First-principles data

r²SCAN+rVV10 predicts that monoclinic Al$_2$Sn$_2$O$_5$ (P2$_1$/c) has a calculated density of 5.28 g/cc, a formation energy with respect to competing phases of 52 meV per atom and a crystal binding energy relative to isolated atoms of 5.66 eV per atom. r²SCAN+U predicts that orthorhombic MnFeF$_5$ (Pmma) has a net spin moment of 0.0 μB/atom.